4H-CSi, Ag_{Si} defect, 4H polytype, charge +1, spin 1, on the hexagonal site of Si, about C1 symmetry, nucleus: Si with 4 C at 1.85 to 1.89 Å, 1.85 Å from the atom with the most spin; r2SCAN on HSE06 geometries (remark: the isotropic part lacks core polarization); Si-29 contact hyperfine constant 10.5 MHz; anisotropic HF interaction constant b for ²⁹Si (defined by A∥ = a + 2b) -0.28 MHz